We ran r²SCAN on CaPdCu2Ga4 (R-3m) and found that its imaginary part of the interband dielectric function at 3 eV is 13 and its imaginary part of the interband dielectric function at 5 eV is 6.9. When BaIr2In8 (C2/m) is calculated with r²SCAN, the imaginary part of the interband dielectric function at 0.5 eV is 60, the imaginary part of the interband dielectric function at 0.75 eV is 34, the imaginary part of the interband dielectric function at 1 eV is 28, the imaginary part of the interband dielectric function at 1.25 eV is 30, the imaginary part of the interband dielectric function at 1.5 eV is 30 and the imaginary part of the interband dielectric function at 2 eV is 24. We ran r²SCAN on tetragonal intermetallic Ta5W4Ir (P4/mmm) and found that its imaginary part of the interband dielectric function at 0.5 eV is 103, its imaginary part of the interband dielectric function at 0.75 eV is 72, its imaginary part of the interband dielectric function at 1 eV is 56, its imaginary part of the interband dielectric function at 1.25 eV is 43, its imaginary part of the interband dielectric function at 1.5 eV is 27 and its imaginary part of the interband dielectric function at 2 eV is 20. When tetragonal strontium copper aluminum silicide SrCuAl2Si (I4mm) is calculated with r²SCAN, the imaginary part of the interband dielectric function at 3 eV is 20 and the imaginary part of the interband dielectric function at 5 eV is 7.0. We ran r²SCAN on rhombohedral intermetallic SrAu4Ga2Al (R-3m) and found that its imaginary part of the interband dielectric function at 3 eV is 11 and its imaginary part of the interband dielectric function at 5 eV is 3.5. We ran r²SCAN on Mg2CuAg5 (Pbam) and found that its imaginary part of the interband dielectric function at 0.5 eV is 18, its imaginary part of the interband dielectric function at 0.75 eV is 5.2, its imaginary part of the interband dielectric function at 1 eV is 2.5, its imaginary part of the interband dielectric function at 1.25 eV is 1.4, its imaginary part of the interband dielectric function at 1.5 eV is 0.96 and its imaginary part of the interband dielectric function at 2 eV is 0.72. We ran r²SCAN on tetragonal intermetallic Ag2AuZn5 (I4/mmm) and found that its imaginary part of the interband dielectric function at 3 eV is 11 and its imaginary part of the interband dielectric function at 5 eV is 2.7. We ran r²SCAN on cubic nickel monoaluminide (P2_13) and found that its imaginary part of the interband dielectric function at 0.5 eV is 24, its imaginary part of the interband dielectric function at 0.75 eV is 58, its imaginary part of the interband dielectric function at 1 eV is 39, its imaginary part of the interband dielectric function at 1.25 eV is 32, its imaginary part of the interband dielectric function at 1.5 eV is 25 and its imaginary part of the interband dielectric function at 2 eV is 13. When NiPtP (P21/m) is calculated with r²SCAN, the imaginary part of the interband dielectric function at 0.5 eV is 28, the imaginary part of the interband dielectric function at 0.75 eV is 25, the imaginary part of the interband dielectric function at 1 eV is 28, the imaginary part of the interband dielectric function at 1.25 eV is 29, the imaginary part of the interband dielectric function at 1.5 eV is 24 and the imaginary part of the interband dielectric function at 2 eV is 17. When tetragonal rhodium zinc germanide Rh4Zn3Ge (I4/mmm) is calculated with r²SCAN, the imaginary part of the interband dielectric function at 0.5 eV is 14, the imaginary part of the interband dielectric function at 0.75 eV is 14, the imaginary part of the interband dielectric function at 1 eV is 15, the imaginary part of the interband dielectric function at 1.25 eV is 16, the imaginary part of the interband dielectric function at 1.5 eV is 17 and the imaginary part of the interband dielectric function at 2 eV is 16. We ran r²SCAN on tetragonal intermetallic Ru2TiSn (P4/mmm) and found that its imaginary part of the interband dielectric function at 0.5 eV is 16, its imaginary part of the interband dielectric function at 0.75 eV is 28, its imaginary part of the interband dielectric function at 1 eV is 22, its imaginary part of the interband dielectric function at 1.25 eV is 23, its imaginary part of the interband dielectric function at 1.5 eV is 22 and its imaginary part of the interband dielectric function at 2 eV is 23. When Ca5Si4 (C2/m) is calculated with r²SCAN, the imaginary part of the interband dielectric function at 3 eV is 13 and the imaginary part of the interband dielectric function at 5 eV is 6.1. We ran r²SCAN on rhombohedral intermetallic ScHf2Ir4Zn (R-3m) and found that its imaginary part of the interband dielectric function at 0.5 eV is 49, its imaginary part of the interband dielectric function at 0.75 eV is 33, its imaginary part of the interband dielectric function at 1 eV is 32, its imaginary part of the interband dielectric function at 1.25 eV is 33, its imaginary part of the interband dielectric function at 1.5 eV is 24 and its imaginary part of the interband dielectric function at 2 eV is 13. We ran r²SCAN on LiHfPd6 (P4/mmm) and found that its imaginary part of the interband dielectric function at 3 eV is 15 and its imaginary part of the interband dielectric function at 5 eV is 6.3. When orthorhombic scandium niobium nitride Sc2NbN3 (Pnma) is calculated with r²SCAN, the imaginary part of the interband dielectric function at 0.5 eV is 24, the imaginary part of the interband dielectric function at 0.75 eV is 24, the imaginary part of the interband dielectric function at 1 eV is 28, the imaginary part of the interband dielectric function at 1.25 eV is 12, the imaginary part of the interband dielectric function at 1.5 eV is 6.2 and the imaginary part of the interband dielectric function at 2 eV is 2.5. We ran r2SCAN+rVV10 on La4Bi2O (I4/mmm) and found that its imaginary part of the interband dielectric function at 3 eV is 9.0 and its imaginary part of the interband dielectric function at 5 eV is 9.1.